We ran HSE06@PBE on SnGeBi4Te8 (space group C2/m) and found that its theoretical lowest direct band-gap energy E_dir is 0.691 eV.